formula; system; functional; remark; result
porous OSG (SiCOH) with CH3/Si = 2/3 (Si₂₇C₁₈O₄₅H₅₄ cell); reaction Si-O + HCl → Si-Cl + H-O of one molecule with one Si-O bond, one bond chosen for a low TS, 1.63 Å long, coordination 3 O + 1 C at the attacked Si and 2 Si at the leaving O, angle at that O 144°; transition-state theory on r2SCAN+rVV10; "not checked against measurements; the glass is a bond-switching model; rough, as the saddle's unstable mode wasn't resolved; no tunnelling or back reaction"; pre-exponential factor including the ZPE term at 900 °C (log10 of the value in s⁻¹) 11.4
a-SiCN:H (39 at.% H, Si₃₆N₂₂C₂₈H₅₄); reaction Si-CH3 + HCl → Si-Cl + CH4 of one molecule with one Si-CH3 bond, scissile bond of 1.87 Å chosen to give a low-energy transition structure, attacked Si center bearing 1 N and 3 C, departing C bearing 3 H and 1 Si, angled 111°, 111° and 112° from that bond; transition-state theory on r2SCAN+rVV10; "not checked against measurements; the glass is a bond-switching model; the highest of 2 saddles; a higher saddle may lie on the way; no tunnelling or back reaction"; "pre-exponential factor including the ZPE term at 25 °C (log10 of the value in s⁻¹) 12.9; log10(k/s⁻¹) at 400 °C, with the molecule already next to the bond 5.9; common logarithm of the rate per bond in s⁻¹ at sorption equilibrium with 1 bar of gas at 400 °C 1.5; pre-exponential factor including the ZPE term at 400 °C (log10 of the value in s⁻¹) 12.2; log10(k/s⁻¹) at 900 °C, with the molecule already next to the bond 8.4; common logarithm of the rate per bond in s⁻¹ at sorption equilibrium with 1 bar of gas at 900 °C 3.4"
amorphous SiOCN with 11 at.% H (Si₄₀O₄₀N₁₈C₁₀H₁₄ model); reaction Si-C + H2O → Si-OH + H-C of one molecule with one Si-C bond, for cleavage of one typical 1.86 Å bond between the Si under attack (bound to 2 O, 1 N, 1 C) and the departing C (bound to 2 H, 2 Si, at 109°, 110° and 112° to that bond); transition-state theory on r2SCAN+rVV10; "not checked against measurements; the glass is a bond-switching model; no tunnelling or back reaction"; pre-exponential factor including the ZPE term at 900 °C (log10 of the value in s⁻¹) 12.3
amorphous-phase SiO₂; reaction Si-O + NH3 → Si-NH2 + H-O of one molecule with one Si-O bond, site selected as typical, Si–O distance 1.63 Å, first shell of 4 O for the attacked Si and 2 Si for the leaving O, Si–O–Si = 125°; transition-state theory on r2SCAN+rVV10; "not checked against measurements; a learned potential made the glass; rough, as the saddle's unstable mode wasn't resolved; no tunnelling or back reaction"; pre-exponential factor including the ZPE term at 900 °C (log10 of the value in s⁻¹) 11.3